Simulation summary

With DFT (r2SCAN), we obtain for the (11-20) surface of TaW2MoP4 (space group P-6m2) (4.8 Å film) a computed electronic band gap of 0.0 eV.
With r²SCAN+D3(BJ), we obtain for S substituting for Br in Zr2BrCl5 (space group Amm2) (1 in 4) a unit cell dimension a of 6.064 angstrom, a cell parameter along the b axis of 10.96 angstrom, a lattice parameter c of 6.484 angstrom, an average distance from the dopant site to its 2 nearest neighbors of 2.432 angstrom and a per-atom volume change ΔV/V_0 of -1.268 %.
With MACE-MPA-0 (machine-learned potential), we obtain for the (110) surface of Rh2NiGe (space group Fm-3m) (4.2 Å film) a surface energy γ of 1.5 J m⁻².
With DFT-PBEsol, we obtain for PdNiSb (space group F4̄3m, cubic) an average volume per atom of 17 Å3/atom.
Calculations on TiNiAl₂ (space group P3m1, trigonal) with PET-OMat-S (machine-learned potential) yield a bulk modulus of 112 GPa.
With DFT (r2SCAN), we obtain for a neutral P vacancy in La8SbP3Te4 (space group R-3m) (32-atom cell) an average displacement of first-nearest-neighbor atoms away from the defect site of 0.096 angstrom and a maximum host-atom displacement Δr_max of 0.115 angstrom.
With r²SCAN+D3(BJ), we obtain for NbSn2Se2S4 (space group C2/m) a density of states within about 0.4 eV of the Fermi energy of 0.286 states/eV per atom and an E_mix (ref. NbSn₂S₆ and NbSn₂Se₆, both C2/m) of 10.22 meV per atom.
Calculations on the HfPtNiZn(100) surface (space group I4̄m2, tetragonal) (9.9 Å thick film) with DFT (LDA) yield a density of states within about 0.2 eV of the Fermi energy of 0.658 states/eV per atom.
With GFN1-xTB (tight binding), we obtain for Al₅InAs₆ (space group P31m, trigonal) an average volume per atom of 22 Å3/atom.
With DFT (r2SCAN), we obtain for Hf2TiZrO8 (space group I-4) a heat of formation of -3.6 eV/atom.
With r²SCAN+rVV10, we obtain for Ti₂CoZn (space group P4/mmm, tetragonal) an average volume per atom of 14 Å3/atom.
Calculations on the Hf₂Cu₂Ga(101) surface (space group P4/mbm, tetragonal) (13.2 Å thick film) with hybrid DFT (HSE06) yield a computed electronic band gap of 0.0 eV.
Calculations on LaCN₂F (space group P2₁/m, monoclinic) with hybrid DFT (HSE06) yield a computed direct band gap of 4.490 eV.
Calculations on a neutral vacancy on the polonium sublattice in FrYPo₂ (space group P6₃/mmc, hexagonal) (32-atom cell, chemical potentials of the pure elements) with DFT-PBEsol yield a formation enthalpy of 3.3 eV.
Calculations on Ba2Ir2S3O (space group Pm) with mBEEF yield a density of states within about 0.4 eV of the Fermi energy of 0.423 states/eV per atom.
Calculations on bismuth substituting for germanium (site 1 of 3) in Ge₅Si₇ (space group P2, monoclinic) (on 1 of 10 sublattice sites) with hybrid DFT (HSE06) yield a ΔE_sub of 1.6 eV.
With optB88-vdW, we obtain for phosphorus substituting for sulfur (site 3 of 4) in W₂MoVS₈ (space group Imm2, orthorhombic) (on 1 of 16 sublattice sites) a density of states within about 0.4 eV of the Fermi energy of 0.438 states/eV per atom.
With DFT-PBEsol, we obtain for a (100)-cut slab of Fe₄Pt₂Pd₂Ni (slab thickness of about 11 Å, indexed in the ordered cell, Pd atoms nearest the surface replaced with Co) a net spin moment of 1.6 μ_B/atom.
Calculations on phosphorus substituting for sulfur in Mg₂OS (space group Pmmn, orthorhombic) (on 1 of 8 sublattice sites) with DFT (r2SCAN) yield a net spin magnetic moment per cell of 1 μ_B and a maximum site-projected spin moment of 0.436 μ_B.
With hybrid DFT (HSE06), we obtain for the Fe₂Ni₅(100) surface (space group C2/c, monoclinic) (10.9 Å thick film) (remark: doubtful: it includes the strain energy of another functional's geometry) a surface energy γ of 2.1 J m⁻².
With DFT-PBEsol, we obtain for the (10-10) surface of Sc3NiAl3Si2 (space group P-62m) (5.7 Å film) a work function φ of 3.7 eV.
With MACE-MPA-0 (machine-learned potential), we obtain for a neutral scandium antisite on the zirconium site (next to 12 Zn and 4 Zr) in ScZr₃Zn₈ (space group P3m1, trigonal) (36-atom cell, chemical potentials of the pure elements) a formation enthalpy of 0.0 eV.
With hybrid DFT (HSE06), we obtain for the (101) surface of Nb4GaGe (space group P4/mcc) (6.0 Å film) a work function φ of 3.9 eV.
Calculations on B₂Al₈P₂SbAs₇ (space group Pm, monoclinic) with DFT (r2SCAN) yield an average Sb nearest-neighbor distance of 2.257 angstrom and an average As nearest-neighbor distance of 2.347 angstrom.
With DFT (LDA), we obtain for the (100) surface of AgCu2Al2 (space group P4/mbm) (3.6 Å film) a work function φ of 4.2 eV.
With r²SCAN+D3(BJ), we obtain for a sheet of InGaSe2 (space group Pmma) (1 layer) an EA of 3.9 eV.
With DFT-PBEsol, we obtain for the (110) surface of BaCa2Mg (space group P4mm) (8.7 Å film) (remark: doubtful) a density of states within about 0.2 eV of the Fermi energy of 1.430 states/eV per atom.
Calculations on Sn₂SiGe₃ (space group I4̄m2, tetragonal) with r²SCAN+D3(BJ) (remark: doubtful: it includes the strain energy of another functional's geometry) yield a heat of formation of 0.1 eV/atom.
With hybrid DFT (HSE06), we obtain for Gd₂O₃ (gadolinia) (space group Ia3̄, cubic) a computed widest band gap in the vicinity of the Fermi level of 5.009 eV, a computed E_LUMO − E_HOMO of 5.009 eV and a maximum site-projected spin moment of 6.878 μ_B. Experimentally, it has a band gap of 5.2 eV.
With DFT (r2SCAN), we obtain for Mn₂TiS₄ (space group Cm, monoclinic) (remark: doubtful; without LO-TO splitting) a highest optical phonon frequency at Γ of 343 1/cm.
With r²SCAN+SOC, we obtain for scandium substituting for hafnium in HfPd₂Ag (space group P4/mmm, tetragonal) (on 1 of 8 sublattice sites) a density of states within about 0.4 eV of the Fermi energy of 0.316 states/eV per atom.
With DFT-PBEsol, we obtain for the (001) surface of scheelite-type BaMoO4 (space group I41/a) (6.3 Å film) an ionization potential (IP) of 6.8 eV.